DFT results

Lu on Hf's site next to a vacancy of O in monoclinic HfO2 [P21/c] (charge 0, spin 1/2, on the O site with 3 Hf at a mean 2.08 Å, about C1 symmetry, nucleus: Hf with 7 O at 2.04 to 2.25 Å, 3.38 Å from the atom with the most spin) was studied in HSE06, where its net unpaired spin inside the atomic Voronoi polyhedron equals 0.005 electrons and its integrated d spin density inside the atomic PAW sphere equals 0.004 electrons.